When vanadium substituting for Ti in brookite TiO2 is calculated with r2SCAN with HSE06 band edges, the unpaired electron number in the q = +1 state is 0.00, the unpaired electron number in the q = 0 state is 1 and the unpaired electron number in the q = -1 state is 2. When Cl on O's site in Ga4TiO8 (C2/m) (site 4i at 0.44 0 0.08) is calculated with r2SCAN with HSE06 band edges (remark: further charges may be stable), the unpaired electron number in the q = +1 state is 0.00 and the unpaired electron number in the q = 0 state is 1. When Mg substituting for Ga in monoclinic Ga2Si2O7 (P21/c) is calculated with r2SCAN with HSE06 band edges, the unpaired electron number in the q = +1 state is 0.00, the unpaired electron number in the q = 0 state is 1 and the unpaired electron number in the q = -1 state is 0.00. When Sr substituting for Ag in orthorhombic AgVO3·H2O (Pnma) is calculated with r2SCAN+rVV10 with HSE06 band edges, the unpaired electron number in the q = +1 state is 0.00, the unpaired electron number in the q = 0 state is 1 and the unpaired electron number in the q = -1 state is 0.00. When Be substituting for B in rhombohedral K7BaY2B15O30 (R32) (on the 9d position, fractional coordinates 0.75, 0, 0) is calculated with r2SCAN with HSE06 band edges (remark: further charges may be stable), the unpaired electron number in the q = 0 state is 1 and the unpaired electron number in the q = -1 state is 0.00. When an O vacancy in rhombohedral RbTmO2 (R-3m) is calculated with r2SCAN with HSE06 band edges (remark: further charges may be stable), the unpaired electron number in the q = +2 state is 0.00, the unpaired electron number in the q = +1 state is 1 and the unpaired electron number in the q = 0 state is 0.00. When the Se self-interstitial in rhombohedral ordered Mg0.8Zn0.2Se (R3m) is calculated with r2SCAN+rVV10 with HSE06 band edges (remark: further charges may be stable), the unpaired electron number in the q = +2 state is 0.00, the unpaired electron number in the q = 0 state is 0.00, the unpaired electron number in the q = -1 state is 1 and the unpaired electron number in the q = -2 state is 0.00. We ran r2SCAN with HSE06 band edges on the Li self-interstitial in monoclinic Li5ReO6 (C2/m) (remark: further charges may be stable) and found that its unpaired electron number in the q = +1 state is 0.00 and its unpaired electron number in the q = 0 state is 1.